When the Σ3 (33$\bar{2}$)//($\bar{1}$ $\bar{1}$ 14) asymmetric tilt boundary about [1$\bar{1}$0] in body-centered cubic molybdenum is calculated with PBEsol + Landauer transport (remark: the same calculation in r2SCAN missed its lab check), the areal resistance is 0.830 fΩ m², the average reflection probability R for electrons incident from the (33$\bar{2}$) grain is 50.6 %, the average reflection probability R for electrons incident from the ($\bar{1}$ $\bar{1}$ 14) grain is 51.6 % and the areal Landauer conductance is 0.6157 ×10¹⁵ S/m². When layered hexagonal (held flat) GaN with Y on 16.7% of the cation sites (clamped to the wurtzite phase's (0001) plane at +3% biaxial strain, one quasi-random Ga40Y8N48 cell) is calculated with DFT (LDA) (remark: not checked against measurements), the cell parameter a is 3.355 Å and the c-axis lattice parameter is 4.769 Å. We ran r²SCAN+rVV10 on the etch step (*N)3Si(NH2) + HF(g) + H2O(g) → (*N)2SiF(NH2) + *NH + H2O(g) (HF breaking the Si-N back bond, with H2O as the proton's relay) on amorphous Si3N4 with 4.3 NH2 and 4.3 NH per nm² (at the Si that starts bonded to N at 1.73, N at 1.73, N at 1.79 and N at 1.79 Å, whose 1.79 Å bond breaks, 1.16 nm² cell) (remark: one patch of a glass that a learned potential made; one site of one small amorphous model; the surface is metastable, as it has a lower form) and found that its vacuum-aligned HOMO level of the starting slab is -4.52 eV and its LUMO level of the slab before the etch step (E$_{vac}$ = 0) is -0.78 eV. When a Se vacancy with added F near the interface of amorphous HfO2 on monolayer WSe2 (1.6 Å into the monolayer WSe2 from interface 1) is calculated with r²SCAN+rVV10 (remark: one site in one model; includes a wider rearrangement of the stack; its depth differs with its charge; the same calculation in HSE06 missed its lab check), the CTL (+1/-1) referenced to the VBM of single-layer WSe$_{2}$ is 0.11 eV. When the gas-phase dissociation TeCl2 → TeCl + Cl is calculated with ωB97M-V//ωB97X-D3(BJ) (remark: not checked against measurements), the bond dissociation energy (BDE) at 0 K is 2.51 eV. We ran PBEsol on rescaled r²SCAN geometries on P in an interstitial position (P$_{\mathrm{i}}$) in cubic Cu in Fm$\bar{3}$m, no. 225 (PH$_{3}$ and H$_{2}$ partial pressures of 1 bar each, compound formation neglected) (remark: not checked against measurements) and found that its log10 of the equilibrium concentration of dissolved P in atoms per host atom at 100 °C is -29.0, its log10 of the equilibrium concentration of dissolved P in atoms per host atom at 400 °C is -15.3 and its log10 of the equilibrium concentration of dissolved P in atoms per host atom at 800 °C is -8.8. When the gas-phase ligand-exchange TS for IrF$_{6}$ + Al(CH$_{3}$)$_{2}$Cl → IrClF$_{5}$ + Al(CH$_{3}$)$_{2}$F (quartet path) is calculated with ωB97X-D3(BJ), the magnitude of the imaginary wavenumber is 150 cm⁻¹, the Hirshfeld charge of the first reactant fragment is -0.43 e and the net spin population on the first reactant fragment is 2.01. When Cl-for-S substitution in suspended single-layer penta-PdS$_{2}$ is calculated with r²SCAN+rVV10 (remark: such values missed their lab check), the E(0/−) - E$_{VBM}$ is 1.29 eV, the E$_{CBM}$ - E(0/−) is 0.15 eV and the charge-state transition energy E(0/-1) on the absolute vacuum scale is -4.46 eV. When a two-atom system of uncharged Zn and Te in free space (lowest state found, E(AB) − E(A) − E(B)) is calculated with scalar-relativistic Hartree-Fock (remark: not checked against measurements), the interatomic potential at 0.7 Å is 741.0 eV, the interatomic potential at 0.8 Å is 455.4 eV, the interatomic potential at 0.9 Å is 277.6 eV, the interatomic potential at 1 Å is 169.8 eV, the interatomic potential at 1.1 Å is 105.7 eV and the interatomic potential at 1.2 Å is 67.25 eV. When a C atom (in a molecule with no bond to the surface; bonded to 3 H and Ga; C-Ga 1.96 Å) of intact adsorbed GaMe3 on amorphous SiO$_{2}$ bearing 4.1 OH groups per square nanometer (at a coverage of 0.69/nm²) is calculated with r²SCAN+rVV10 (remark: one small patch, and a learned potential made the glass; the surface is metastable, as it has a lower form), the C-H bond distance is 1.09 Å and the z coordinate relative to the highest non-hydrogen atom of the slab without adsorbate is 1.7 Å. We ran B3LYP-D4/C-PCM on the second transition state in the aqueous oxidation of the Si-C bond of Si(OH)3-CH2SiH3 (a cluster model of SiC or SiCO) by H2O2 with F⁻ (3 further explicit waters, etchant at 1 mol/L, its parts already together, multistep oxidation; at this point: C-O forms, Si-C breaks, O-O breaks and H transfer) and found that its Si-C bond distance (bond to the leaving group) is 2.046 Å and its magnitude of the imaginary wavenumber is 586 cm⁻¹. We ran hybrid DFT (HSE06) on one F atom replacing one O atom in a-InGaZnO$_{4}$ (O position with first-shell Ga at 1.83, 1.85 Å and Zn at 1.96 Å in the undefected host, E$_{F}$ at the CB minimum, (1/2)F$_{2}$ and (1/2)O$_{2}$ as energy references) (remark: a learned potential made the glass; not checked against measurements; one site in one model; the ion has left its site, so it's more like an interstitial near a neutral vacancy) and found that its defect formation energy, q = -1 is 0.95 eV. When wurtzite AlN with Ca on 4.17% of the cation sites and Ti on 4.17% of the cation sites (stress-free, one quasi-random Al44Ca2Ti2N48 cell) is calculated with DFT (LDA) (remark: the same calculation in r2SCAN+rVV10 missed its lab check), the electromechanical coupling factor kt² is 9.5 %. When S substituting for O (S$_{\mathrm{O}}$) in periclase (MgO) (charge-neutral) is calculated with DFT (r2SCAN), the sulfur–magnesium distance for the 6 closest magnesium neighbors is 2.27 Å and the force constant k of the S–Mg stretch (6 nearest Mg atoms) is 8.2 eV/Å². We ran CCSD(T)-corrected RPA+rSE//r²SCAN+rVV10 on SiH$_{4}$ on the Si(100)-(2×1):F surface, one F on every dimer atom (molecular adsorbate, areal density 0.85 nm⁻²) (remark: not checked against measurements) and found that its electronic adsorption energy ΔE$_{ads}$, exothermic negative is -0.21 eV. We ran rev-vdW-DF2 on an ordered monolayer of the phosphonic acid C12H24F3O3P (R-PO(OH)2 → RPO3H* + ½ H2, R = 12,12,12-trifluorododecyl) on clean Ru(0001) (4.54 molecules per square nanometre, with 2 in the computational cell) (remark: this kind of calculation missed its lab check; such changes were mostly too negative) and found that its work function shift relative to the uncoated surface is -1.21 eV.